Calculated properties

Q: What does GW (G₀W₀@HSE06) give for Cu₂CdGeTeSe₃ (Cm, No. 8)?
A: The Z_VBM is 0.74 and the Z factor at the conduction band edge is 0.78.

Q: What does GW (G₀W₀@r2SCAN) give for La3GaO6 (Cmc21)?
A: The Z_VBM is 0.77 and the Z factor at the conduction band edge is 0.83.

Q: What does GW (G₀W₀@r2SCAN) give for stannite Ag₂CdSnS₄?
A: The Z_VBM is 0.74 and the Z factor at the conduction band edge is 0.78.

Task: estimate the GW (G₀W₀@r2SCAN) result for wurtz-stannite Cu₂HgSiSe₄.
Answer: Z_VBM 0.66 and Z factor at the conduction band edge 0.72

Task: estimate the GW (G₀W₀@HSE06) result for SnGe₃Te₄ (R3m, No. 160).
Answer: Z_VBM 0.78 and Z factor at the conduction band edge 0.78